Simulation summary

PBEsol predicts that monoclinic ordered Sc$_{0.5}$Al$_{0.5}$N (space group C2/m) has a static dielectric constant of 40.
PBEsol gives perovskite potassium trifluoromagnesate (space group Pm-3m) ([110] axis strained uniaxially by +3%) a static dielectric constant of 7. Experimentally, unstrained KMgF3 (Pm-3m) has a static permittivity of 5.98.
PBEsol predicts that α-aluminum(III) oxide has a static dielectric constant of 10. Experimentally, Al2O3 (R-3c) has a static permittivity of 9 (substrate ceramic, at 1 MHz).
PBEsol gives elpasolite cesium lithium lanthanum chloride ([001], [110] shear strain component = +0.75%) a static dielectric constant of 11.
PBEsol predicts that orthorhombic ordered In$_{0.25}$Ga$_{0.5}$Al$_{0.25}$P (space group Amm2) (-1% biaxial strain parallel to (100)) has a static dielectric constant of 12.
PBEsol predicts that hexagonal CsSr$_2$AsI$_2$ (space group P-6m2) (remark: doubtful) has a static dielectric constant of 10.
PW91 predicts that w-boron nitride (space group P6$_3$mc) has a static dielectric constant of 7. Experimentally, BN (phase not stated) has a static permittivity of 4 (ceramic, 298 to 373 K, at 10 MHz).
PBEsol gives orthorhombic CsO (caesium peroxide) (space group Immm) ([001] axis strained uniaxially by +1%) a static dielectric constant of 8.
LDA predicts that ZrO2 (space group P42/nmc) (at 6 GPa) has a static dielectric constant of 33. In experiments on ZrO2 (tetragonal, P42/nmc) at ambient pressure, the static permittivity is 26 (ceramic, 298 K, at 100 kHz).
PBEsol gives trigonal ordered Sc$_{0.5}$Ga$_{0.5}$N (space group P3m1) a static dielectric constant of 13.
PBEsol gives rhombohedral Cu$_3$TeS$_3$Cl (space group R3m) (remark: doubtful) a static dielectric constant of 13.
PBEsol predicts that orthorhombic ordered Sn$_{0.5}$Si$_{0.5}$O$_2$ (space group Cmmm) (-2% biaxial strain parallel to (001)) has a static dielectric constant of 13.
PBEsol predicts that monoclinic ordered Sc$_{0.25}$Ga$_{0.25}$Al$_{0.5}$N (space group Pm) (+3% biaxial strain parallel to (010)) has a static dielectric constant of 11.
PBE predicts that half-Heusler TaFeSb (space group F-43m) has a static dielectric constant of 37.
r²SCAN gives wurtz-stannite Li$_2$CdSnS$_4$ (+3.6% biaxial strain parallel to (001)) a static dielectric constant of 8.
LDA predicts that tetragonal ordered Cd$_{0.5}$Zn$_{0.5}$S (space group P-4m2) ([110] axis strained uniaxially by +2%) has a static dielectric constant of 9.